Computed values

According to rev-vdW-DF2, the band of the antisymmetric Ga-N stretch of N bonded to three Ga and Mo (mixed with the Ga-N stretch of N bonded to three Ga and Mo; the 2nd highest in wavenumber of 3 such; one mode per cell) at the reacting site after the step MoO2Cl2 → MoO2Cl* + Cl* on bare GaN(10-10) surface (in-plane cell area of 1.0 nm²) (remark: the product may have lower forms) has a ⟨d⟩ of the stretching bonds of 2.028 angstrom.
At the HSE06-D3(BJ) level, the band of the Si-N stretch of NH2 bonded to Si (3 modes per cell) on (10-10) surface of β-Si3N4 bearing 4.5 NH2 and 4.5 NH per square nanometer (in-plane cell area of 1.3 nm²) shows a ⟨d⟩ of the stretching bonds of 1.727 angstrom.
At the PBEsol level, the band of the antisymmetric Zn-O stretch of O bonded to two Zn and Zr (one mode per cell) at the reacting site before the step O-ZrCl3* + H2O → O-ZrCl2(OH)* + HCl (earlier: ZrCl4 binds at O-H and loses Cl as HCl) on amorphous InGaZnO4 surface model (OH coverage = 6.9 nm⁻²) (in-plane cell area of 1.2 nm²) (remark: one small patch, and a learned potential made the glass; other bonds also changed, which the equation doesn't show) shows a ⟨d⟩ of the stretching bonds of 1.975 angstrom.
According to rev-vdW-DF2, the band of the C-H stretch of CH2 bonded to two C (the lower in wavenumber of 2 such; one mode per cell) at the reacting site after the step Ru(chd)(CO)3 → Ru(chd)(CO)2* + CO (chd = 1,3-cyclohexadiene) on hydroxylated alpha-Al2O3 (0001) carrying 15.3 × 10¹⁴ bridging OH/cm² (in-plane cell area of 1.4 nm²) (remark: the product may have lower forms) has a ⟨d⟩ of the stretching bonds of 1.107 angstrom.